amorphous InGaZnO4 of low density (5.24 g/cm³), Zn atom (bonded to 3 O; 2.32 Å from the defect) at an O vacancy holding one H (charge +1; as H on metal; the missing O was bonded to 1 In and 2 Zn; nearest metals In at 1.9 Å, Zn at 2.2 Å, Zn at 2.3 Å, Zn at 3.3 Å and In at 4.1 Å)
functional: LAK on r2SCAN geometries
remark: such values missed their lab check; a learned potential made the glass; includes a lasting rearrangement of the glass
⁶⁷Zn NMR quadrupolar coupling parameter C_Q: 49.3 MHz